Simulation summary

When RuNiCu$_2$ [Cm] ((100) in-plane biaxial strain of -1%) is calculated with PBE, the DOS near E$_F$ (about ±0.2 eV) is 1.198 states/eV per atom, the Fermi-surface average of v$_F$ is 2.101 10⁵ m/s, the spin polarization around the Fermi energy is -21.30 %, the maximum atom-resolved spin moment is 0.248 μ_B, the ΔE vs. the undeformed cell is 2.973 meV/atom and the average in-plane normal stress (+ tensile, − compressive) is -3.819 GPa.